Computed values

crystal & space group & system & functional & remark & result \\
\hline
native oxide of molybdenum, modeled as amorphous MoO$_{3}$ with 4.1 OH per nm² & - & reaction O-H* + MoO2Cl2 → O-MoO2Cl* + HCl at a full inhibitor layer of aniline (bound by aniline + OH* → C6H6N* + H2O; 2.7 per nm²), less one molecule per cell,, 1.46 nm² cell & rev-vdW-DF2//r2SCAN+rVV10 & not checked against measurements; a structure isn't fully relaxed; from a constrained structure, not a true saddle; one patch of a glass that a learned potential made & reaction barrier from the adsorbed state 0.85 eV \\
BHBr$_{2}$/Mo(111) & - & - & RPBE//rev-vdW-DF2 & the same calculation in rev-vdW-DF2 missed its lab check on binding energies & ΔG of adsorption at 200 °C and a pressure of 10 Pa, harmonic adsorbate model -0.71 eV; ΔG of adsorption at 300 °C and a pressure of 10 Pa, harmonic adsorbate model -0.45 eV; ΔG of adsorption at 400 °C and a pressure of 10 Pa, harmonic adsorbate model -0.20 eV \\
α-AlF3(11-20) & - & reaction Al* + NH3(g) → Al(NH3)* at a top Al atom (originally bonded to 5 F), 1.39 nm² cell & rev-vdW-DF2//r2SCAN+rVV10 & not checked against measurements & ΔE$_{uptake}$ of the ligand -2.04 eV \\
pristine Rh(111) & - & C atom (in C5H5Ru; bonded to H, 2 C and Ru; one of 5 alike) of the adsorbed product of the step RuCp2 → Ru(C5H5)* + C5H5*, coverage 1.01 per nm² & r2SCAN ΔSCF on r2SCAN+rVV10 geometries & its lab check passed, but had no case like this; the product may have lower forms & C 1s binding energy (referenced to the Fermi level, calibrated to one measured line) 284.52 eV \\
an isolated pair of neutral V and Pb atoms & - & lowest electronic state found, head-on collision, by centre-of-mass energy & scalar-relativistic Hartree-Fock & not checked against measurements; lacks spin-orbit coupling, which matters here & r$_{min}$(E = 1 eV) 2.267 Å; r$_{min}$(E = 3 eV) 2.096 Å; r$_{min}$(E = 10 eV) 1.790 Å; r$_{min}$(E = 30 eV) 1.493 Å; r$_{min}$(E = 100 eV) 1.175 Å \\
AlN & P6$_{3}$mc, #186 & periodically ordered alloy containing 1 Ga_Al per 6 Al lattice sites, wurtzite structure, neutral Al5GaN6 cell of symmetry P31m, in shear on (10-10) along [-12-10], other stresses relaxed & r2SCAN & - & ΔV/V$_{0}$ at shear strain γ = 21% -1.8 %; ΔV/V$_{0}$ at shear strain γ = 24.5% -2.8 %; ΔV/V$_{0}$ at shear strain γ = 26.2% -3.3 %; ΔV/V$_{0}$ at shear strain γ = 28% -4.0 % \\
Ta-substituted InGaZnO$_{4}$ (R3m, 25% of the Ga sublattice, 3.1×10²¹ cm⁻³) & - & crystal with Ga and Zn in separate layers, periodic array of neutral dopants, at the undoped r2SCAN lattice, no spin-orbit coupling & HSE06 on r2SCAN geometries & not checked against measurements; dopant states pin the Fermi level, so the carrier count is an estimate & mean energy of the lowest majority-spin Ta d level in the conduction band (above the valence band edge) 5.10 eV; bottom of the lowest majority-spin Ta d level in the conduction band (above the valence band edge) 4.84 eV; top of the lowest majority-spin Ta d level in the conduction band (above the valence band edge) 5.26 eV; lowest majority-spin Ta d-level occupancy in the CB 34 %; share on Ta of the lowest majority-spin Ta d level in the conduction band 66 % \\
non-crystalline Si$_{3}$N$_{4}$ with 4.3 surface NH$_{2}$ and 4.3 surface NH per square nanometer & - & reaction [C2H2N3]* + HfCl4 → Cl* + [C2H2N3]HfCl3 at a full inhibitor layer of 1,2,4-triazole (bound by triazole + NH2* → C2H2N3* + NH3; 3.4 per nm²), less one molecule per cell,, 1.16 nm² cell, gas at 10 Pa & transition-state theory on ωB97M-V//r2SCAN+rVV10 & not checked against measurements; its edge-sharing tetrahedra may be unusually reactive; one patch of a glass that a learned potential made; the slab has a lower form; with estimated vibrations & Arrhenius-form activation energy for release of the gaseous product from the surface at 250 °C 0.91 eV; base-10 logarithm of the product desorption rate constant in s⁻¹ at 250 °C 9.3 \\
amorphous indium gallium zinc oxide with an atomic ratio of In:Ga:Zn = 2:1:2 & - & Zn atom (bonded to 4 O; to 3 O without the defect; 2.54 Å from the defect) at interstitial H (charge -1; as a hydroxyl; nearest metals Zn at 2.3 Å, In at 2.5 Å, Zn at 2.5 Å, In at 2.6 Å and Ga at 2.7 Å) & HSE06 on r2SCAN geometries & such values missed their lab check; a learned potential made the glass; it may ionize in a larger cell; metals trap two of the electrons, and in HSE06 such forms are almost never as stable as charge +1; includes a lasting rearrangement of the glass & electric quadrupole interaction constant C_Q(⁶⁷Zn) 19.9 MHz \\
P21/c ZrO$_{2}$ co-doped with 6.25% Y and 6.25% Ga on the cation sublattice, charge-compensated by vacancies on 3.12% of O sites & - & stress-free, one quasi-random Zr28Y2Ga2O62 cell & r2SCAN+rVV10 & - & mean q$_{B}$(Y) 2.24 e; mean q$_{B}$(Zr) 2.68 e; mean q$_{B}$(Ga) 2.00 e; mean q$_{B}$(O) -1.34 e \\
SiO$_{2}$(101) (α-cristobalite, 4.9 Si–CH$_{3}$ nm⁻²) & - & O atom (in C5H8O2; bonded to H and C; donating an H bond to O) of reacted acetylacetone (enol) (turned into C6H11O2 (with CH3 from the slab, on Si)), coverage 0.61 per nm² & r2SCAN ΔSCF on r2SCAN+rVV10 geometries & its lab check passed, but had no case like this; other products may be lower & O 1s core-level binding energy (CLBE, from the surface's pre-adsorption vacuum level, aligned to one measured peak) 537.76 eV; ΔBE(O 1s) vs. the substrate peak 0.94 eV; initial-state contribution to the O 1s core-level shift relative to the substrate peak 0.74 eV; final-state term of ΔE$_{B}$(O 1s) relative to the substrate peak 0.20 eV \\
a-In-Zn-O (cation ratio In:Zn = 1:3) & - & Zn atom (bonded to 5 O at 2.01 to 2.20 Å), defect-free, quenched sample 3 & r2SCAN & such values missed their lab check; a learned potential made the glass & electric quadrupole interaction constant C_Q(⁶⁷Zn) 12.4 MHz; η (EFG) 0.62 \\